r2SCAN run on AgBi₃As₂Te₂ [P4̄m2, No. 115] finished: density = 6.494 g/cm³, mean distance to the nearest neighbour = 2.851 Å, lattice constant a = 5.011 Å, lattice constant c = 11.61 Å, mean distance from the Bi site to its 4 nearest neighbours = 2.928 Å
HSE06 run on TaWIr₃Co₃ [Amm2, No. 38] finished: calculated band gap = 0.00 eV
PBEsol run on Sc3CoIn2 [P4/mmm] finished: formation energy = -0.46 eV/atom
PBEsol run on Mo₄Ag₃ [Fmmm, No. 69] finished: elastic Debye temperature = 293.4 K
LDA run on PbGeBr₄ [C2/m, No. 12] finished: electron effective mass = 0.32 m_e
HSE06+D3(BJ) run on W3ZrS6Te2 [Imm2] finished: volume = 19.3 Å³/atom
r2SCAN run on PbCd₃S₃Se [R3m, No. 160] finished: formation energy = -0.68 eV/atom
r2SCAN run on Fe₆CSi₂ [P6̄2m, No. 189], FM finished: lattice constant a = 6.129 Å, lattice constant c = 2.892 Å, density = 7.116 g/cm³, mean distance to the nearest neighbour = 2.234 Å
r2SCAN run on Li3AsSSe3 [Cm] finished: hole mass (harmonic mean over directions) = 1.003 m_e
r2SCAN run on Mg₂Sb₂O₇ [C2/m, No. 12] finished: electron effective mass = 0.36 m_e
PBEsol run on BaMn₃O₄ [Cmmm, No. 65] finished: density of states within about 0.2 eV of the Fermi level = 0.432 states/eV per atom, spin polarisation near the Fermi level = -46.74 %, largest spin moment on one atom = 3.476 μB
PBEsol run on LiC₂Se₂ [C2/m, No. 12] finished: density = 3.087 g/cm³, mean distance to the nearest neighbour = 1.827 Å, lattice constant a = 7.306 Å, lattice constant b = 11.12 Å, lattice constant c = 5.073 Å, mean distance from the Se site to its first shell of neighbours = 1.808 Å